* 2H-MoSe2 (space group P63/mmc), Sc on Mo's site: r2SCAN+rVV10 with HSE06 band edges (remark: this method missed its lab check) highest stable charge 0.00 e
* ordered Ga0.75Al0.25P (space group P-43m), magnesium atom occupying a gallium lattice site (MgGa), ordered phase of the alloy: r2SCAN with HSE06 band edges (remark: this method missed its lab check) highest stable charge 0.00 e, lowest stable charge -1 e